A C atom (in C5H7O2; bonded to O and 2 C; one of 2 alike) of reacted acetylacetone (enol) (split into C5H7O2 (on Mo) and H (on Mo)) on Mo(110)-(2×1)-O (θ = 1/2, 3-fold hollow sites) (at a coverage of 0.89/nm²) was studied in r2SCAN ΔSCF on r2SCAN+rVV10 geometries (remark: not checked against measurements; other products may be lower), where its core-level C 1s binding-energy shift (relative to C bonded to O and 2 C in gaseous Hacac, 1.25, 1.43 and 1.50 Å from its heavy neighbours, after adding the adsorbate-free surface's work function) equals -2.36 eV, its initial-state part of the C 1s shift (relative to C bonded to O and 2 C in gaseous Hacac, 1.25, 1.43 and 1.50 Å from its heavy neighbours, after adding the adsorbate-free surface's work function) equals 1.87 eV and its final-state (screening) part of the C 1s shift (relative to C bonded to O and 2 C in gaseous Hacac, 1.25, 1.43 and 1.50 Å from its heavy neighbours, after adding the adsorbate-free surface's work function) equals -4.23 eV.

Within transition-state theory on r2SCAN+rVV10, the reaction O-H* + Ru(EtCp)2 → O-Ru(EtCp)* + EtCpH (Ru(EtCp)2 = bis(ethylcyclopentadienyl)ruthenium) at a full inhibitor layer of HCOOH (bound by HCOOH + OH* → CHO2* + H2O; 1.4 per nm²), less one molecule per cell, on methylated amorphous SiO2 with 2.8 Si-CH3/nm² and 1.4 OH/nm² (model of SiOCH) (1.45 nm² supercell, gas pressure 10 Pa) (remark: not checked against measurements; one patch of a glass that a learned potential made; the slab may have a lower form; with estimated vibrations) is found to have an Arrhenius activation energy referenced to the adsorbed state at 250 °C of 2.37 eV, a log10 A (s⁻¹), reaction from the adsorbed state, 250 °C of 13.2, a log10 of the surface reaction rate constant relative to the adsorbed state, k in s⁻¹, T = 250 °C of -9.6, a log10(k_rev/s⁻¹) at 250 °C of 7.7, an Arrhenius activation energy of the gaseous product's desorption step, 250 °C of 1.33 eV and a lg(A/s⁻¹), desorption of the gaseous product, T = 250 °C of 19.2.